Computed values

We ran r2SCAN+rVV10 on amorphous Si53Zr24Al23 oxide (remark: a learned potential made the glass) and found that its density is 3.102 g/cm³, its Young's modulus is 84.4 GPa, its mean coordination of the cations is 4.52, its mean bond length is 1.812 Å and its formation energy is -3.14 eV/atom.
We ran r2SCAN with HSE06's shift on amorphous GaGeSbSe (atomic ratio Ga:Ge:Sb:Se = 8:18:16:58) (remark: a learned potential made the glass; this method failed a lab check: Tauc gap, between like materials) and found that its calculated Tauc gap is 1.45 eV.
We ran r²SCAN on amorphous Si28Na7.6Ba2.3O62.1 (remark: a learned potential made the glass) and found that its static dielectric constant is 5.46.
We ran r2SCAN with HSE06's shift on amorphous Hf53Y47 oxynitride with 22% N (remark: a learned potential made the glass) and found that its calculated Tauc gap is 3.68 eV and its refractive index at 633 nm is 2.199.
When amorphous Si29In17Se54 is calculated with r2SCAN with HSE06's shift (remark: a learned potential made the glass), the refractive index at 1550 nm is 2.761.
When amorphous Si18.5Al15.6B2.2O63.7 is calculated with r2SCAN with HSE06's shift (remark: a learned potential made the glass), the calculated Tauc gap is 6.41 eV and the refractive index at 633 nm is 1.528.
When amorphous Al24.7Zr12.7O62.5 is calculated with r²SCAN (remark: a learned potential made the glass), the static dielectric constant is 13.1.
We ran r2SCAN+rVV10 on amorphous Hf54Sc25Zr21 oxide (remark: a learned potential made the glass) and found that its density is 7.432 g/cm³, its Young's modulus is 144 GPa, its mean coordination of the cations is 6.41, its mean bond length is 2.115 Å and its formation energy is -3.74 eV/atom.